Simulation summary

TiNi4(110) surface in I4/m, 4.0 Å thick film
functional: MACE-MPA-0 (machine-learned potential)
surface energy: 2.3 J m⁻²

YSc5AlN7 in Cm, neutral Va_Sc (site 3 of 5), 42-atom supercell
functional: r2SCAN
average outward movement of the atoms coordinating the defect site: 0.138 Å
largest displacement magnitude among host-lattice atoms: 0.204 Å

CaVGe3 in P63/mmc, (10-10) surface, 21.3 Å film
functional: HSE06
calculated VBM–CBM gap: 0.0 eV

RuFe2Al3(110) surface in P4/mmm, 8.2 Å thick film
functional: PBEsol
magnetization M: 0.6 μB per atom

Sr8PtBi5 in I-4, neutral Sr vacancy (9-fold site), 28-atom cell, from the pure elements
functional: r2SCAN
remark: doubtful: a reported test of magnetic order or of stability may not show what is said of it
energy of formation: 2.7 eV

ZrTiCSe in P6_3mc, B_C, sublattice concentration 1/8
functional: r²SCAN+SOC
substitution energy: 0.6 eV

AlB2-type vanadium diboride in P6/mmm, S_B, sublattice concentration 1/16
functional: HSE06
density of states within about 0.4 eV of the Fermi energy: 0.338 states/eV per atom

AgRhSnS4 in Imma, neutral Va_Rh, vs. pure elements, 28 atoms/cell
functional: HSE06
remark: doubtful: it includes the strain energy of another functional's geometry
energy of formation: 6.3 eV

aluminum nitride in P-6m2
functional: r²SCAN+rVV10
mass density: 2.872 g/cc
mean distance to the closest neighbouring atom: 1.806 Å
avg. distance from Al to its 3 NNs: 1.806 Å
experimental value: AlN (wurtzite, P63mc): density = 3.26 g/cm³ (300 K)

NaSr3Be3B3O9F4 in R3m, neutral Va_B, 46-atom supercell
functional: r²SCAN+D4
remark: doubtful: the run may have ended in a false, metastable or unconverged electronic or spin state
net spin magnetisation per cell: 3 μ_B

Li2BeSiSe4 in I-4, Zn_Li (site 1 of 2), 25% Zn doping
functional: r2SCAN
calculated largest energy gap near the Fermi level: 2.817 eV
calculated E_LUMO − E_HOMO: 0.000 eV

stannite Cu2HgSiTe4 in I-42m, (100) surface, 6.1 Å film
functional: PBEsol
ionization potential: 4.9 eV

CoRhF6 in R-3
functional: PBEsol
lowest zone-centre optic mode frequency (negative when imaginary): 136.5 cm⁻¹

VSn2S4Se2 in C2/m, nanosheet, thickness of 2 layers
functional: r²SCAN+D3(BJ)
magnetization M: 0.1 μB per atom

BaH2O7Br2 in C2/c, neutral Ar_i, 24-atom supercell
functional: PBEsol
calculated largest energy gap near the Fermi level: 3.992 eV
calculated E_LUMO − E_HOMO: 3.992 eV

InAl2P3 in R3
functional: LDA
calculated largest energy gap near the Fermi level: 1.622 eV
calculated E_LUMO − E_HOMO: 1.622 eV

BaMg2Au(001) surface in Cmcm, 8.4 Å thick film
functional: r²SCAN+SOC
remark: doubtful: it includes the strain energy of another functional's geometry
surface energy: 0.7 J m⁻²

Cu3O2F2(010) surface in P2_1/c, 12.0 Å thick film
functional: PBEsol+DMFT
largest local d moment surviving at long times in the paramagnet: 0.909 μ_B
maximum instantaneous local moment of a d shell: 0.962 μ_B

SrB2C2 in P4/mbm, (100) surface, 5.4 Å film
functional: PBEsol
ionization potential: 4.3 eV

BSi2P in I-42d, Sb_P, sublattice concentration 1/16
functional: TM
calculated largest energy gap near the Fermi level: 0.241 eV
calculated E_LUMO − E_HOMO: 0.241 eV

Ta3Fe in Pm-3n
functional: LDA
density of states within about 0.4 eV of the Fermi energy: 0.779 states/eV per atom

Zn6Sb3AsO12 in Pc
functional: r2SCAN
average volume per atom: 16 Å^3/atom

Mg4Ce2PtCu in Amm2
functional: PET-OMat-S (machine-learned potential)
Voigt–Reuss–Hill shear modulus: 28.51 GPa
E_VRH: 74.38 GPa
maximum zone-centre vibrational frequency of the computational cell: 257.7 cm⁻¹
Poisson's ratio (Hill): 0.304
longitudinal sound speed in the polycrystalline material: 4.165 km s⁻¹
aggregate shear-wave velocity VS: 2.208 km s⁻¹

spinel magnesium orthosilicate, Bi_Mg, 25% Bi doping
functional: MS1
net spin magnetisation per cell: 1 μ_B
maximum local spin moment: 0.338 μ_B

Co3GaAl2Zn in C2/m
functional: r2SCAN
remark: doubtful
magnetization M: 0.1 μB per atom

Ga5AlP5As in P3m1, neutral As_Ga (site 3 of 5), vs. pure elements, 48 atoms/cell
functional: MACE-MPA-0 (machine-learned potential)
energy of formation: 1.8 eV

Fe2Co in P-3m1, Ni_Co, sublattice concentration 1/9
functional: r2SCAN
substitution energy: 0.5 eV

Sn2HfSiO6 in R3, nanosheet, thickness of 3 layers
functional: HSE06
calculated lowest direct band-gap energy E_dir: 3.960 eV

In5Sn2 in C2/m
functional: PBEsol
minimum atomic pair distance r_min: 3.291 Å

Zr2TaSnSe8 in Pm, nanosheet, 1 monolayer
functional: rev-vdW-DF2
work function: 5.5 eV

Rh3BSn(100) surface in I4/mcm, 8.6 Å thick film
functional: HSE06
density of states within about 0.2 eV of the Fermi energy: 0.241 states/eV per atom

InCrO2 in R-3m, (11-20) surface, 7.5 Å film
functional: LDA
magnetization M: 0.7 μB per atom